Simulation summary

ωB97X-D3(BJ) gives the gas-phase addition Nb((CH3)3CN)(N(CH3)2)3 + H2 → NbH((CH3)3CNH)(N(CH3)2)3 an entropy of activation at 298 K and 1 bar (singlet pathway, from separated reactants) of -108.9 J/(mol K) and a ΔZPVE from the separated reactants to the singlet TS of 8.4 kJ/mol.

ωB97X-D3(BJ) gives the gas-phase protolysis TiCpCl3 + CH3OH → Ti(CH3O)CpCl2 + HCl an entropy of activation at 298 K and 1 bar (singlet pathway, from separated reactants) of -183.2 J/(mol K) and a ΔZPVE from the separated reactants to the singlet TS of -5.6 kJ/mol.

ωB97X-D3(BJ) predicts that the gas-phase abstraction ScCl3 + H → ScCl2 + HCl has an activation entropy ΔS‡ at 298 K and 1 bar for the doublet pathway from isolated reactants of -76.4 J/(mol K) and a zero-point energy correction to the activation enthalpy from separated reactants (doublet pathway) of 14.3 kJ/mol.

ωB97X-D3(BJ) predicts that the bimolecular gas-phase exchange reaction SiH₃N(CH₃)₂ + Al(C₂H₅)₃ → SiH₂(CH₂CH₃)(N(CH₃)₂) + AlH(C₂H₅)₂ has an entropy of activation at 298 K and 1 bar (singlet pathway, from separated reactants) of -215.2 J/(mol K) and a ΔZPVE from the separated reactants to the singlet TS of 14.9 kJ/mol.

ωB97X-D3(BJ) predicts that the gas-phase ligand exchange WF6 + SiH2Cl2 → WClF5 + SiH2ClF has an entropy of activation at 298 K and 1 bar (singlet pathway, from separated reactants) of -167.4 J/(mol K) and a ΔZPVE from the separated reactants to the singlet TS of 5.6 kJ/mol.

ωB97X-D3(BJ) predicts that the gas-phase formation of SiH₂IOCHO and HI from SiH₂I₂ and HCOOH by protonolysis has an entropy of activation at 298 K and 1 bar (singlet pathway, from separated reactants) of -174.3 J/(mol K) and a ΔZPVE from the separated reactants to the singlet TS of 5.1 kJ/mol.

ωB97X-D3(BJ) predicts that the gas-phase reaction between SiBr₄ and SiCl₂ yielding the insertion product SiBr₃SiBrCl₂ has an entropy of activation at 298 K and 1 bar (singlet pathway, from separated reactants) of -166.8 J/(mol K) and a ΔZPVE from the separated reactants to the singlet TS of 2.1 kJ/mol.

ωB97X-D3(BJ) predicts that the gas-phase reaction Al(CH3)3 + Si(OH)(CH3)(OSiH3)2 → Al(OSi(CH3)(OSiH3)2)(CH3)2 + CH4 (second reactant: a molecular model of a silanol beside a methyl; surface modeled: a low-k organosilicate) has an entropy of activation at 298 K and 1 bar (singlet pathway, from separated reactants) of -206.7 J/(mol K) and a ΔZPVE from the separated reactants to the singlet TS of 0.6 kJ/mol.

ωB97X-D3(BJ) gives the gas-phase formation of TaClF₄ and HF from TaF₅ and HCl by protonolysis an entropy of activation at 298 K and 1 bar (singlet pathway, from separated reactants) of -140.4 J/(mol K) and a ΔZPVE from the separated reactants to the singlet TS of 1.0 kJ/mol.

ωB97X-D3(BJ) predicts that the gas-phase ligand exchange SiH3N(CH3)2 + BCl3 → SiH2ClN(CH3)2 + BHCl2 has an entropy of activation at 298 K and 1 bar (singlet pathway, from separated reactants) of -178.4 J/(mol K) and a ΔZPVE from the separated reactants to the singlet TS of 10.5 kJ/mol.

ωB97X-D3(BJ) gives the gas-phase ligand exchange Cu(acac)2 + SiH2Cl2 → Cu(acac)Cl + SiH2ClOC(CH3)(CHC(CH3)(O)) (acac: acetylacetonate) an activation entropy ΔS‡ at 298 K and 1 bar for the doublet pathway from isolated reactants of -195.5 J/(mol K) and a zero-point energy correction to the activation enthalpy from separated reactants (doublet pathway) of 7.4 kJ/mol.

ωB97X-D3(BJ) gives the gas-phase reaction NH3 + SiH(OSiH3)3 → H2 + Si(NH2)(OSiH3)3 (second reactant: a molecular model of a hydride; surface modeled: silica) an entropy of activation at 298 K and 1 bar (singlet pathway, from separated reactants) of -164.2 J/(mol K) and a ΔZPVE from the separated reactants to the singlet TS of -1.6 kJ/mol.

ωB97X-D3(BJ) gives the gas-phase reaction MoOCl4 + SiCl(OSiH3)3 → Mo(OSi(OSiH3)3)Cl5 (second reactant: a molecular model of a chloride; surface modeled: silica) an entropy of activation at 298 K and 1 bar (singlet pathway, from separated reactants) of -231.0 J/(mol K) and a ΔZPVE from the separated reactants to the singlet TS of 4.9 kJ/mol.

ωB97X-D3(BJ) gives the gas-phase protolysis SiH2I2 + HCl → SiH2ClI + HI an entropy of activation at 298 K and 1 bar (singlet pathway, from separated reactants) of -133.8 J/(mol K) and a ΔZPVE from the separated reactants to the singlet TS of 1.0 kJ/mol.

ωB97X-D3(BJ) gives the gas-phase conversion of SiCl(CH₃)₃ to CH₃Si(CH₃)₂SiH₃ via silylation by SiH₄ with release of HCl an entropy of activation at 298 K and 1 bar (singlet pathway, from separated reactants) of -119.8 J/(mol K) and a ΔZPVE from the separated reactants to the singlet TS of 0.5 kJ/mol.

ωB97X-D3(BJ) predicts that the gas-phase reaction HfI4 + Si(OCH3)(OSiH3)3 → Hf(OSi(OSiH3)3)I3 + CH3I (second reactant: a molecular model of a methoxy group; surface modeled: silica) (remark: another of the model's groups binds in the highest saddle, which may lie too low) has an entropy of activation at 298 K and 1 bar (singlet pathway, from separated reactants) of -230.0 J/(mol K) and a ΔZPVE from the separated reactants to the singlet TS of -2.7 kJ/mol.